Simulation summary

1. BeCdSe2 (No. 31): WC mean electron effective mass 0.14 electron masses
2. Cr2MnO8 (No. 147): HISS mean electron effective mass 3.71 electron masses
3. Cu3S5Sc3Se (No. 157): DFT-LDA mean electron effective mass 0.77 electron masses
4. Ba3La3AsP2Se3 (Cm): r2SCAN meta-GGA (remark: doubtful) mean electron effective mass 0.38 electron masses
5. Cs2ThI2Br4 (I4/mmm): HSE06 hybrid DFT mean electron effective mass 1.15 electron masses
6. OsP12Ru2 (No. 1): r2SCAN+rVV10 mean electron effective mass 0.48 electron masses
7. BaCd2Cs2O4 (No. 12): SCAN+rVV10 mean electron effective mass 0.39 electron masses
8. ordered Zn0.5Cd0.5Se2 (No. 14): DFT-LDA mean electron effective mass 0.26 electron masses
9. GePd3Si2Ti2Zr (No. 8): r2SCAN meta-GGA (remark: doubtful) mean electron effective mass 1.02 electron masses
10. ordered In0.25Ga0.75Se (No. 10): HSE06+D3 mean electron effective mass 0.15 electron masses
11. ordered W0.2Mo0.8Se2 (No. 8): r2SCAN+SOC (remark: doubtful) mean electron effective mass 0.58 electron masses
12. Al3In5O12 (Imm2): DFT (PBEsol) mean electron effective mass 0.21 electron masses
13. Ga4Al2As3P3 (C2): DFT (PBEsol) (remark: doubtful) mean electron effective mass 0.23 electron masses
14. Ag4SiGeS6 (P21): r2SCAN meta-GGA mean electron effective mass 0.25 electron masses
15. Al3Ga2P3Sb2 (No. 44): DFT (PBEsol) (remark: doubtful) mean electron effective mass 0.37 electron masses
16. CdMg2Se5Zn2 (No. 119): PBEsol+D3 mean electron effective mass 0.13 electron masses
17. Pt2Si2TiZr (No. 160): HSE06 hybrid DFT mean electron effective mass 1.34 electron masses
18. CuGaOS (No. 14): r2SCAN+rVV10 mean electron effective mass 0.18 electron masses
19. K3AgH4 (Imm2): HSE06 hybrid DFT mean electron effective mass 0.70 electron masses
20. Cs2O4RbTc (No. 121): HSE06 hybrid DFT mean electron effective mass 1.34 electron masses
21. LiScIrSb (F-43m): r2SCAN meta-GGA mean electron effective mass 1.61 electron masses
22. RbKMg6Cd2P6 (Fmm2): DFT-LDA mean electron effective mass 0.36 electron masses
23. Cs2KIrH6 (Fm-3m): MGGAC mean electron effective mass 0.84 electron masses
24. CaMg5P4 (No. 164): DFT-LDA mean electron effective mass 0.41 electron masses